## gas-phase ion-pair formation e⁻ + Sc(NMe2)3 → Sc(NMe2)2⁺ + NMe2⁻ + e⁻
B2GP-PLYP-D3(BJ)//ωB97X-D3(BJ) results
remark: not checked against measurements
thermochemical reaction threshold ΔE(0 K): 8.63 eV

## dissociative attachment PdF(CH3COCHCOCH3) + e⁻ → PdF + CH3COCHCOCH3⁻ in the gas phase, acac: acetylacetonato
ωB97M-V//ωB97X-D3(BJ) results
remark: not checked against measurements
thermochemical reaction threshold ΔE(0 K): -0.15 eV

## the gas-phase ion-pair formation e⁻ + PtF(acac) → Pt(acac)⁺ + F⁻ + e⁻, acac: acetylacetonato
r2SCAN-D4//ωB97X-D3(BJ) results
remark: not checked against measurements
thermochemical reaction threshold ΔE(0 K): 8.21 eV

## gas-phase dissociative electron attachment e⁻ + Co(CO)(NO)(py) → Co(CO)(py)⁻ + NO, py: pyridine
ωB97M-V//ωB97X-D3(BJ) results
remark: not checked against measurements; spin-contaminated; a ground state's spin is unsure
thermochemical reaction threshold ΔE(0 K): 0.90 eV